## C7H5NO5 (P-1)
vdW-DF-cx results
hole mass (harmonic mean over directions): 3.045 m_e

## Tl₂Al₃P₃S₃ (No. 25)
N12-SX results
theoretical smallest direct gap: 1.743 eV

## GaAsO₄ (No. 14)
hybrid DFT (HSE06) results
theoretical band gap: 3.07 eV

## C2HgN2Se2 (C2/m)
DFT (LDA) results
theoretical smallest direct gap: 1.915 eV

## HfTa₂Zn₃ (No. 123)
SOGGA11 results
lowest optical phonon at the zone centre (negative if imaginary): 74.64 cm⁻¹

## BaLuTe₂Cl (No. 123)
hybrid DFT (HSE06) results
volume: 35.3 Å³/atom

## AuAsS (Pca21), +3% biaxial strain in the (001) plane, other dimensions held
HSE06+D3 results
theoretical band gap: 1.00 eV

## SrCa3Po4 (Pm-3m), +1% biaxial strain in the (110) plane
hybrid DFT (HSE06) results
theoretical band gap: 2.14 eV

## BaAg₂SiSe₂Te₂ (No. 42)
SOGGA results
theoretical band gap: 0.16 eV

## WMo₆ (No. 139)
PBEsol+SOC results
remark: doubtful
density of states within about 0.2 eV of the Fermi level: 0.575 states/eV per atom

## FeCuSi (No. 63), at 4 GPa
HISS results
theoretical band gap: 0.00 eV

## Mn₅Sn₂Si (No. 65)
DFT-PBEsol results
net magnetic moment: 0.37 μB/atom

## FeSi₂ (No. 64)
DFT-PBEsol results
bulk modulus: 195 GPa
experimental value: bulk modulus 243.5 GPa

## GaSe (No. 58)
DFT-PBEsol results
theoretical band gap: 1.00 eV
experimental value: GaSe (layered): band gap 2.05 eV

## Ta₂TiNb₁₂ (No. 87), -2.25% uniaxial strain along [001], other dimensions held
HSEsol results
density of states within about 0.4 eV of the Fermi level: 1.171 states/eV per atom

## AuAg₂Sn₄ (No. 12), -3% biaxial strain in the (001) plane
DFT (r2SCAN) results
density of states within about 0.2 eV of the Fermi level: 0.361 states/eV per atom
energy relative to the unstrained cell: 12.64 meV/atom
mean in-plane stress, positive in tension: -2.415 GPa

## ScRh4In3 (Pmmm), +3% uniaxial strain along [010]
DFT (r2SCAN) results
density of states within about 0.2 eV of the Fermi level: 0.327 states/eV per atom
energy relative to the unstrained cell: 7.262 meV/atom
uniaxial stress, positive in tension: 4.643 GPa

## InAl₃S₄ (No. 186), +3% biaxial strain in the (0001) plane
HSE06+D3 results
theoretical band gap: 2.05 eV

## InGa₅P₃As₃ (No. 25)
DFT (r2SCAN) results
longitudinal speed of sound in a polycrystal: 5.412 km/s
transverse speed of sound in a polycrystal: 3.150 km/s
elastic Debye temperature: 369.4 K

## PbAl₂SnO₆ (No. 38)
TASK results
onset of strong absorption (10 per μm): 3.739 eV
reflectance at 589 nm: 12.66 %
refractive index at 589 nm: 2.105
extinction coefficient at 589 nm: 0.000
refractive index at 193 nm: 2.361
extinction coefficient at 193 nm: 0.382

## Sn₄SiCGe₄ (No. 1), +1% biaxial strain in the (001) plane, other dimensions held
DFT-PBEsol results
energy relative to the unstrained cell: 2.125 meV/atom
mean in-plane stress, positive in tension: 1.581 GPa

## C₁₀H₁₄N₄NiO₁₀ (No. 2), at 6 GPa
HSEsol results
mean electron effective mass: 3.60 m_e

## InGa₂Al₂P₅ (No. 119)
DFT-PBEsol results
volume: 21.2 Å³/atom

## LaPd₃Ni₂ (No. 191)
LAK results
remark: doubtful: it includes the strain energy of another functional's geometry
formation energy: -0.32 eV/atom

## C₁₀HgMn₂O₁₀ (No. 2), at 3 GPa
optPBE-vdW results
mean electron effective mass: 2.49 m_e

## Pb3HgSnS5 (R3m)
AM05 results
theoretical smallest direct gap: 0.358 eV

## CsPdO₆Cl (No. 149)
DFT (r2SCAN) results
elastic constant C33: 75.67 GPa
elastic constant C44: 12.55 GPa
Poisson's ratio (Hill average): 0.310
longitudinal speed of sound in a polycrystal: 4.761 km/s
transverse speed of sound in a polycrystal: 2.497 km/s
elastic Debye temperature: 333.8 K

## Pd₂Sn₃ (No. 164)
hybrid DFT (HSE06) results
remark: doubtful: it includes the strain energy of another functional's geometry
formation energy: -0.42 eV/atom

## Ba₂Cu₂AsSbF₂ (No. 99), +1.2% biaxial strain in the (001) plane
DFT-PBEsol results
remark: doubtful
energy relative to the unstrained cell: 1.488 meV/atom

## In₃GaNAs₃ (No. 160), at 8 GPa
PET-MAD-S 1.6 (machine-learned potential) results
volume: 21.7 Å³/atom

## Mn₈CoNi₃Al₄ (No. 215)
DFT (r2SCAN) results
remark: doubtful: the cells may be in different spin or electronic states, so their differences needn't come from the stated change
net magnetic moment: 1.81 μB/atom

## PtSbS (No. 198), at 6 GPa
LAK results
density of states within about 0.4 eV of the Fermi level: 0.394 states/eV per atom